Simulation summary

short-circuited Pt(111)/Hf0.5Zr0.5O2(111)/Pt(111) capacitor with the film in the ferroelectric Pca2_1 phase, 6 cation planes thick, ordered alloy, fcc Pt strained to fit the film, abrupt single-domain model, polarization counted from cubic fluorite, with 1 O added for each outermost cation at its top interface, polarized away from the top interface by r²SCAN+rVV10 (remark: not checked against measurements; an electrode reconstructed) → mid-film out-of-plane polarization as a fraction of the bulk value 77 %
short-circuited TiN(111)/Hf0.5Zr0.5O2(001)/TiN(111) capacitor with a polar Pca2_1 film and Ti-terminated electrodes, 8 cation planes thick, ordered alloy, rock-salt TiN strained to fit the film, abrupt single-domain model, polarization counted from cubic fluorite, with Ta in place of the metal of the electrode's first plane at its top interface, polarized away from the top interface by r²SCAN+rVV10 (remark: not checked against measurements; the film became distorted at an interface) → mid-film out-of-plane polarization as a fraction of the bulk value 89 %